Computed values

## c-Si, Si_{i}, charge -1, C2v symmetry, local vibrational mode: the only one, mainly a stretch of Si-Si
PBEsol at r²SCAN's lattice results
harmonic wavenumber (64-site cell, one k-point): 527 cm-1